Calculated properties

Crystal & Space group & Method & Remark & E$_f$ [eV per atom] \\
\hline
Fe$_2$MnCu$_3$O$_6$ & #2 & PBE+U & - & -1.25 \\
CoRuPd$_2$Ge$_2$ & #187 & DFT-PBEsol & - & -0.20 \\
GaB2P3 & P3m1 & DFT-r2SCAN & doubtful: it includes the strain energy of another functional's geometry & -0.26 \\
CdSn2ZnO4 & P4/nmm & optB86b-vdW & doubtful: it includes the strain energy of another functional's geometry & -1.26 \\
V$_5$B$_4$C$_2$ & #65 & DFT-PBE & - & -0.55 \\
Ti$_5$W$_3$Si$_6$Ge$_2$ & #25 & DFT-PBEsol & - & -0.38 \\
RuVCN & P63mc & DFT-PBEsol & - & -0.20 \\
In$_2$AuNi & #10 & MACE-MPA-0 (machine-learned potential) & - & -0.15 \\